Calculated properties

transition-state theory with Eckart tunneling on r2SCAN-D4//ωB97X-D3(BJ) run on gas-phase abstraction reaction of RhH(CO)₄ with CH₃ to give Rh(CO)₄ and CH₄ (remark: not checked against measurements; overstated, as the saddle lies below the reactants) finished: common logarithm of the high-pressure limiting rate coefficient in cm³ molecule⁻¹ s⁻¹ at 100 °C = -11.6, common logarithm of the high-pressure limiting rate coefficient in cm³ molecule⁻¹ s⁻¹ at 200 °C = -11.8, common logarithm of the high-pressure limiting rate coefficient in cm³ molecule⁻¹ s⁻¹ at 300 °C = -11.8, common logarithm of the high-pressure limiting rate coefficient in cm³ molecule⁻¹ s⁻¹ at 400 °C = -11.9
transition-state theory with Eckart tunneling on r2SCAN-D4//ωB97X-D3(BJ) run on gas-phase reaction HCl + cyclo[OSiH2OSiH2OSiH2] → HOSiH2OSiH2OSiH2Cl, second reactant: a molecular model of a siloxane ring of three Si; surface modeled: silica (remark: not checked against measurements; part of the path wasn't followed, so the barrier may be higher) finished: common logarithm of the high-pressure limiting rate coefficient in cm³ molecule⁻¹ s⁻¹ at 100 °C = -23.7, common logarithm of the high-pressure limiting rate coefficient in cm³ molecule⁻¹ s⁻¹ at 200 °C = -21.3, common logarithm of the high-pressure limiting rate coefficient in cm³ molecule⁻¹ s⁻¹ at 300 °C = -19.7, common logarithm of the high-pressure limiting rate coefficient in cm³ molecule⁻¹ s⁻¹ at 400 °C = -18.6